{"formula": "SiO2 on Si0.75Ge0.25(001) coherently strained to Si", "case": "Si dangling bond (backed by two Si and one Ge, a centre of the Pb family) near the interface, depth in Si0.75Ge0.25 = 0.9 Å, relative to interface 1", "xc": "hybrid DFT (HSE06)", "remark": "one site in one model; shallow levels aren't counted", "stable charge state at the VBM of Si0.75Ge0.25 [e]": 0.00, "thermodynamically stable charge state at EF = E_CBM in Si0.75Ge0.25 [e]": -1}
{"formula": "interstitial H near the interface of pseudomorphic Si on Si0.75Ge0.25(001)", "case": "1.3 Å into the Si from interface 1, bonded to 2 Si at charge +1, bonded to 1 Si at charge -1", "xc": "TASK", "remark": "one site in one model; shallow levels aren't counted", "stable charge state at the VBM of Si0.75Ge0.25 [e]": 1, "thermodynamically stable charge state at EF = E_CBM in Si0.75Ge0.25 [e]": -1}